Formula & Space group & Method & Mass density [g/cm3] & ΔE vs. competing phases [meV/atom] & Cohesive energy of the solid [eV per atom] & N(E$_{F}$) [per eV per atom] \\
\hline
monoclinic VCrCo$_{2}$Si$_{2}$ & P2$_{1}$/m, no. 11 & r2SCAN & 6.40 & 12 & 4.94 & 0.47 \\